| crystal | space group | system | theory | remark | isotropic hyperfine parameter a for zirconium-91 [MHz] |
|---|---|---|---|---|---|
| monoclinic ZrO2 | P21/c | Ir on Zr's site, charge +3, spin 2, about C1 symmetry, nucleus: Zr with 7 O at 2.04 to 2.26 Å, 3.23 Å from the atom with the most spin | r2SCAN on HSE06 geometries | hardly checked against measurements for such a metal; the isotropic part is numerically unsure by about 3 MHz; the isotropic part lacks core polarization; in a test radical the isotropic part was over 25% off the all-electron value | -4.37 |